DFT-r2SCAN predicts that PbGe7O16 in Immm has a B_0 of 228 GPa.

r²SCAN+rVV10 gives Cd4STe3 in P-43m a density ρ of 5.61 g/cm³, a ΔE vs. competing phases of 27 meV per atom and an energy of cohesion of 2.55 eV atom⁻¹.

r²SCAN+rVV10 gives Mg3NiY in Cmcm a cell volume per atom of 21.7 Å³/atom.

r²SCAN+rVV10 gives InTc2Zr3 in P4/mmm a formation enthalpy of -0.46 eV atom⁻¹.